- tetragonal In2SeS2 (I41/amd, no. 141): DFT (r2SCAN) B0 55 GPa
- rhombohedral CaBi2Se4 (R-3m, no. 166): G0W0 with spin-orbit coupling calculated band gap 0.77 eV
- tetragonal ZnBeSc(PO4)F4 (I-4m2, no. 119): DFT (r2SCAN) B0 146 GPa
- tetragonal ThFe4P2 (P42/mnm, no. 136), (201) surface: DFT (r2SCAN) work function 3.67 eV
- orthorhombic LiMg4CoF12 (P21212, no. 18), (310) surface: DFT (r2SCAN) CO adsorption energy E_ads from the exchange-correlation functional used in this trial -1.21 eV, CO bond distance in the adsorbed state 1.120 Å
- tetragonal Mg2TiSnAs4 (I-42m, no. 121), (001) surface: RPBE (remark: relaxed again to a volume 11% larger than its try's) DFT-RPBE adsorption energy E_ads of H 0.08 eV
- Ti4GeN2 (Cmcm): DFT (r2SCAN) B0 201 GPa
- TiCoGe (F-43m): DFT (r2SCAN) (remark: the magnetic order is undecided) largest site-resolved magnetic moment 0.46 μB, magnetisation μ0M 0.26 T, absolute spin polarisation at the Fermi level 89 %, energy advantage of parallel spin alignment over the best alternative arrangement 2 meV per magnetic atom
- orthorhombic tin monoxide (Pca21, no. 29), ion: O, by: vacancy, directions: 1: a search for hops corrected in HSE06 (with a learned potential, which alone relaxed some or all structures) (remark: here with no correction for the supercell's size) Em(V_O) along the lowest-barrier path (HSE06) 0.53 eV
- cubic La3AsTe3 (P213, no. 198): DFT-PBEsol net magnetic moment μ 0.00 μ_B/atom
- CuAlBPN4 (I-4): DFT (r2SCAN) mean atomic volume 8.6 Å³/atom
- orthorhombic calcium stannate (Pnma, no. 62): G0W0 from r2SCAN calculated G₀W₀ quasiparticle band gap 4.88 eV [experiment: optical gap 4.44 eV (perovskite)]
- Ba2LaYPd4 (P2/c): DFT (r2SCAN) density 6.95 g/cm³, energy relative to competing phases 27 meV atom⁻¹, cohesion energy 4.28 eV per atom, density of states at the Fermi level 0.63 per eV per atom
- monoclinic NiCu11Ge3Sb (P21/m, no. 11): hybrid DFT (HSE06) calculated band gap 0.00 eV
- HfV4O12 (R-3): hybrid DFT (HSE06) mean atomic volume 16.3 Å³/atom
- rhombohedral LiCu4As2 (R-3m, no. 166): DFT (r2SCAN) formation energy from the elements -0.18 eV per atom